## alpha-Al2O3 [R-3c], interstitial Au, with the pure elements as reservoirs
r²SCAN with HSE06 band edges results
remark: a lower state may be missing; the guest may have taken a host atom's site; not checked against measurements
midgap formation energy: 11.24 eV
equilibrium charge state for a mid-gap Fermi level: 1 e

## wurtzite GaN [P63mc], Ge on Ga's site, with the pure elements as reservoirs
hybrid DFT (HSE06) results
remark: not checked against measurements
midgap formation energy: 0.37 eV
equilibrium charge state for a mid-gap Fermi level: 1 e
ΔE_f(q = +1) with the Fermi energy at the VBM: -1.24 eV

## h-boron nitride, W(B) center, chemical potentials referenced to the elemental phases
r²SCAN+rVV10 with HSE06 band edges results
remark: not converged with the cell's size; not checked against measurements
midgap formation energy: 7.62 eV
equilibrium charge state for a mid-gap Fermi level: 1 e

## InAl7N8 [Cm], Cl on N's site, an ordered alloy, on the 2a site with 4 Al neighbours at a mean 1.94 Å, with the pure elements as reservoirs
hybrid DFT (HSE06) results
remark: a lower state may be missing; not checked against measurements
midgap formation energy: 1.69 eV
equilibrium charge state for a mid-gap Fermi level: 2 e
ΔE_f(q = +2) with the Fermi energy at the VBM: -2.86 eV

## rhombohedral barium titanate, Fe(Ba) center, chemical potentials referenced to the elemental phases
r²SCAN with HSE06 band edges results
remark: not checked against measurements
midgap formation energy: 5.12 eV
equilibrium charge state for a mid-gap Fermi level: 1 e

## baddeleyite (zirconia), As(O) center, at the 4e position with 3 Zr and 1 O nearest neighbours, average bond length 2.21 Å, with elemental reservoirs
hybrid DFT (HSE06) results
remark: not checked against measurements
midgap formation energy: 7.28 eV
equilibrium charge state for a mid-gap Fermi level: 3 e
ΔE_f(q = +3) with the Fermi energy at the VBM: -0.62 eV
ΔE_f(q = +1) with the Fermi energy at the VBM: 5.02 eV
ΔE_f(q = -1) with the Fermi energy at the VBM: 12.15 eV

## α-silicon nitride [P31c, No. 159], Pt(Si) center, 6c Wyckoff site, 4 N neighbors at an average of 1.74 Å, chemical potentials referenced to the elemental phases (Δμ_i = 0)
hybrid DFT (HSE06) results
remark: a hybrid suits this metal reservoir poorly; not checked against measurements
midgap formation energy: 7.73 eV
equilibrium charge state for a mid-gap Fermi level: -1 e
ΔE_f(q = +2) with the Fermi energy at the VBM: 6.79 eV
ΔE_f(q = +1) with the Fermi energy at the VBM: 7.07 eV
ΔE_f(q = 0) with the Fermi energy at the VBM: 8.32 eV
ΔE_f(q = -1) with the Fermi energy at the VBM: 10.80 eV

## zinc-blende indium phosphide [F-43m, No. 216], Hf(In) center, chemical potentials referenced to the elemental phases
r²SCAN+rVV10 with HSE06 band edges results
remark: not checked against measurements
midgap formation energy: -0.60 eV
equilibrium charge state for a mid-gap Fermi level: 1 e

## sinoite (disilicon dinitride oxide), Cl(N) center, chemical potentials referenced to the elemental phases
hybrid DFT (HSE06) results
remark: not checked against measurements
midgap formation energy: 5.50 eV
equilibrium charge state for a mid-gap Fermi level: 0.00 e
ΔE_f(q = +2) with the Fermi energy at the VBM: -0.05 eV
ΔE_f(q = 0) with the Fermi energy at the VBM: 5.50 eV
ΔE_f(q = -1) with the Fermi energy at the VBM: 9.68 eV
ΔE_f(q = -2) with the Fermi energy at the VBM: 14.13 eV

## cubic indium oxide, Ta(i) center, chemical potentials referenced to the elemental phases
r²SCAN with HSE06 band edges results
remark: a lower state may be missing; an unsure finite-size correction; not checked against measurements
midgap formation energy: -4.00 eV
equilibrium charge state for a mid-gap Fermi level: 5 e

## cubic gallium antimonide, Fe(Ga) center, chemical potentials referenced to the elemental phases
rev-vdW-DF2 with HSE06 band edges results
remark: an unsure finite-size correction; not checked against measurements
midgap formation energy: 1.70 eV
equilibrium charge state for a mid-gap Fermi level: -1 e

## 2H-molybdenum disulfide, Pb(Mo) center, chemical potentials referenced to the elemental phases
r²SCAN+rVV10 with HSE06 band edges results
remark: not checked against measurements
midgap formation energy: 6.45 eV
equilibrium charge state for a mid-gap Fermi level: -1 e